Calculations on Sn₂TeS₆ in C2/m (ISPIN = 1) with DFT-PBE yield a density of 3.65 g/cm³ and a cohesive energy of 3.24 eV/atom.